formula & symmetry & case & functional & remark & result \\
\hline
NbAl3 & I4/mmm & Ni on Al's site, the lowest of the inequivalent sites, rich limits set by the pure elements or spontaneous vacancies, ignoring other compounds & optB86b-vdW on r²SCAN geometries & not checked against measurements & dissolution energy of Ni from bulk Ni (Nb-rich) -0.20 eV; dissolution energy of Ni from bulk Ni (Al-rich) 0.36 eV \\
Si2 Ti1 & No. 63 & interstitial Ag & r2SCAN & not checked against measurements & E_sol(Ag) vs. bulk Ag 4.73 eV \\
N3 Nb4 & No. 139 & Nb-site Au, lowest-energy inequivalent site, rich limits bounded by the elemental phases or spontaneous vacancy formation, competing compounds not considered & PBEsol on r²SCAN geometries & not checked against measurements & dissolution energy of Au from bulk Au (Nb-rich) 3.91 eV; dissolution energy of Au from bulk Au (N-rich) 1.87 eV \\
C1 W1 & No. 187 & C-site Bi & optB86b-vdW on r²SCAN geometries & not checked against measurements & solution energy of Bi relative to bulk Bi and diamond 11.44 eV \\
Si2 Zr1 & No. 63 & Zr-site Cu & optB86b-vdW on r²SCAN geometries & not checked against measurements & solution energy of Cu relative to bulk Cu and bulk Zr 3.61 eV \\
glassy TiO2 & - & one N2 molecule, most favorable site in one cell, center to nearest glass atom 1.77 Å before insertion, shortest contact after insertion 2.40 Å for N–O & rev-vdW-DF2 on r²SCAN+rVV10 geometries & not checked against measurements; a learned potential made the glass; bonds of the glass change & solution energy (relative to the free gas, negative if bound) 0.97 eV \\
B2 Ta1 & No. 191 & interstitial O, ground-state site, O–B coordination number 2, oxygen uptake from H2O with H2 evolution & r2SCAN & not checked against measurements; the real crystal is probably full of vacancies, unlike this ideal one & dissolution energy neglecting zero-point vibrations 3.98 eV; solution energy E_sol including zero-point energy 3.81 eV \\
ZrN & Fm-3m & interstitial V & RPBE on r²SCAN geometries & not checked against measurements & E_sol(V) vs. bulk V 7.50 eV \\
glassy Al3O3N & - & one N2 molecule, most favorable site in one cell, center to nearest glass atom 2.11 Å before insertion, shortest contact after insertion 2.33 Å for N–Al & PBE0-D3(BJ) on r²SCAN+rVV10 geometries & not checked against measurements; a learned potential made the glass; for the intact gas, which may also react with the glass & solution energy (relative to the free gas, negative if bound) 2.32 eV \\
Ni3Si & Pm-3m & V on Si's site, rich limits set by the pure elements or spontaneous vacancies, ignoring other compounds & r2SCAN & not checked against measurements & dissolution energy of V from bulk V (Ni-rich) -0.77 eV; dissolution energy of V from bulk V (Si-rich) 0.97 eV \\
Ru1 Ti1 & No. 221 & Ti-site Nb, rich limits from the elemental reference phases or the onset of spontaneous vacancy formation, neglecting secondary compound phases & PBEsol on r²SCAN geometries & not checked against measurements & dissolution energy of Nb from bulk Nb (Ru-rich) -0.52 eV; dissolution energy of Nb from bulk Nb (Ti-rich) 0.99 eV \\
hydrogenated amorphous silicon, with 10% H (modelled as H12Si108) & - & one Xe atom, at one cell's lowest site, centred 2.55 Å from the nearest atom of the undisturbed glass, closest contact Xe to H 2.72 Å & rev-vdW-DF2 on r²SCAN+rVV10 geometries & not checked against measurements; a learned potential made the glass & solution energy (relative to the free gas, negative if bound) -0.23 eV \\
Mo3 Si1 & No. 223 & interstitial Ti & optB86b-vdW on r²SCAN geometries & not checked against measurements; it pushes an atom of Mo off its site & E_sol(Ti) vs. bulk Ti 6.19 eV \\
Al3 Ni2 & No. 164 & Al-site Mg, lowest-energy inequivalent site, rich limits bounded by the elemental phases or spontaneous vacancy formation, competing compounds not considered & RPBE on r²SCAN geometries & not checked against measurements & dissolution energy of Mg from bulk Mg (Ni-rich) 0.01 eV; dissolution energy of Mg from bulk Mg (Al-rich) 1.00 eV \\
C1 Ti1 & No. 225 & Ti-site K & r2SCAN & not checked against measurements & solution energy of K relative to bulk K and bulk Ti 11.91 eV \\
Rh1 Si1 & No. 62 & interstitial Ti & r2SCAN & not checked against measurements & E_sol(Ti) vs. bulk Ti 2.47 eV \\
amorphous Na2Si2O5 & - & one H2O molecule, at one cell's lowest site, centred 1.88 Å from the nearest atom of the undisturbed glass, closest contact H to O 1.55 Å & r²SCAN+rVV10 & not checked against measurements; a learned potential made the glass; bonds of the glass change; for the intact gas, which may also react with the glass & solution energy (relative to the free gas, negative if bound) -1.34 eV; solution-energy zero-point correction ΔE_ZPE 0.12 eV \\
N3 Ta4 & No. 139 & interstitial Ga, vacancy-ordered B1 superstructure & PBEsol on r²SCAN geometries & not checked against measurements & E_sol(Ga) vs. bulk Ga 4.36 eV \\
B2 Hf1 & No. 191 & B-site Zn & RPBE on r²SCAN geometries & not checked against measurements; may not be converged with the cell's size & solution energy of Zn relative to bulk Zn and bulk B 3.17 eV \\
Ga_i in Si-rich a-SiN:H with 13 at.% H & - & charge state q = +1, electron chemical potential at midgap, average over the cells' most stable sites & PBEsol on r²SCAN geometries & not checked against measurements; the glass is a bond-switching model & solution energy with bulk gallium as the reference state 1.22 eV; incorporation energy relative to an isolated Ga atom -1.84 eV \\
WSi2 & I4/mmm & interstitial F, most stable site, F taken from F2 gas & RPBE on rescaled r²SCAN geometries & not checked against measurements & dissolution energy neglecting zero-point vibrations 3.20 eV; ZPE-corrected solution energy (ZPE from r2SCAN) 3.24 eV \\
TaSi2 & P6222 & P trapped at a vacancy of Si, P next to 5 Ta and 7 Si, including the vacancy's formation, P taken from PH3 with release of H2, removed Si referred to the pure element & PBEsol on rescaled r²SCAN geometries & not checked against measurements & dissolution energy neglecting zero-point vibrations -0.03 eV; ZPE-corrected solution energy (ZPE from r2SCAN) -0.21 eV \\
Si1 Ti1 & No. 62 & Ti-site Sb, rich limits from the elemental reference phases or the onset of spontaneous vacancy formation, neglecting secondary compound phases & RPBE on r²SCAN geometries & not checked against measurements & dissolution energy of Sb from bulk Sb (Ti-rich) 4.78 eV; dissolution energy of Sb from bulk Sb (Si-rich) 3.30 eV \\
glassy Sc2O3 & - & one N2 molecule, most favorable site in one cell, center to nearest glass atom 2.39 Å before insertion, shortest contact after insertion 2.44 Å for N–Sc & rev-vdW-DF2 on r²SCAN+rVV10 geometries & not checked against measurements; a learned potential made the glass; for the intact gas, which may also react with the glass & solution energy (relative to the free gas, negative if bound) 1.15 eV \\
glassy TiSi2O6 & - & one Cl2 molecule, most favorable site in one cell, center to nearest glass atom 3.06 Å before insertion, shortest contact after insertion 2.50 Å for Cl–O & PBE0-D3(BJ) on r²SCAN+rVV10 geometries & not checked against measurements; a learned potential made the glass; for the intact gas, which may also react with the glass & solution energy (relative to the free gas, negative if bound) -0.37 eV \\
Ti2N & P42/mnm & In on N's site & r2SCAN & not checked against measurements & solution energy of In relative to bulk In and N2 10.24 eV \\
Al1 Os1 & No. 221 & Os-site Rh & r2SCAN & not checked against measurements & solution energy of Rh relative to bulk Rh and bulk Os -1.45 eV \\
Co interstitial in a-ZrO2 & - & charge state q = +2, electron chemical potential at midgap, average over the cells' most stable sites & HSE06 on r²SCAN geometries & not checked against measurements; a learned potential made the glass & incorporation energy relative to an isolated Co atom -4.91 eV \\
Al2 Pt1 & No. 225 & Al-site Bi & PBEsol on r²SCAN geometries & not checked against measurements & solution energy of Bi relative to bulk Bi and bulk Al 1.75 eV \\
Ir interstitial in a-GeS2 & - & charge state 0, averaged over the lowest-energy site in each cell & r2SCAN & not checked against measurements; a learned potential made the glass; the guest binds to a flaw of the glass in some cells & solution energy with bulk iridium as the reference state -0.09 eV; incorporation energy relative to an isolated Ir atom -7.19 eV \\
TiB2 & P6/mmm & Mn on B's site & r2SCAN & not checked against measurements; may not be converged with the cell's size & solution energy of Mn relative to bulk Mn and bulk B 6.12 eV \\
Pt & No. 225 & vacancy-trapped iodine, relative to the vacancy-free host, I adjacent to 12 Pt, HI as I source and H2 as by-product & r²SCAN+rVV10 on rescaled r²SCAN geometries & not checked against measurements; run without spin, though r2SCAN would give the crystal moments & dissolution energy neglecting zero-point vibrations 2.42 eV; ZPE-corrected solution energy (ZPE from r2SCAN) 2.42 eV \\